Computed values

crystal	symmetry	case	theory	remark	result
Sr₃Zn₁₁	Immm	point defect Ta(Sr) (17-fold site), dopant: Ta, 16.7%	MS-PBEl	-	density of electronic states g(E) within roughly 0.4 eV on either side of the Fermi level 0.376 states/eV per atom
TiNb₇	I4/mmm	(100) surface plane, 9.2 Å slab	GGA-PBEsol	-	γ_surf 2.24 J m⁻²
BaHfSn₂O₇	C2	-	HSE06 hybrid DFT	-	electron band mass 0.42 m₀
Mo₄InGeC₂	P6̄m2	point defect Cl(C), site fraction 1/8	rev-vdW-DF2	doubtful: it includes the strain energy of another functional's geometry	substitutional energy 2.87 eV